At the GFN1-xTB (tight binding) level, moissanite-6H (SiC) (P63mc configuration 2 prior to optimization) shows a relative total energy (P3m1 phase taken as zero) of -475.4 meV per atom.